1. non-crystalline InGaZnO4, In atom (with a share of the trapped electrons; neighbours O at 2.01, 2.17 and 2.22 Å; nearest metal In at 2.81 Å; 2.04 Å from the defect) at an O vacancy (charge 0; the missing O was bonded to 3 In and 1 Zn; nearest metals In at 1.5 Å, In at 2.0 Å, In at 2.4 Å, Zn at 2.5 Å and Zn at 3.1 Å): HSE06 ΔSCF on r²SCAN geometries (remark: not checked against measurements; a learned potential made the glass) In 3d chemical shift in binding energy, referenced to the average of all In sites in the defect-free film -0.49 eV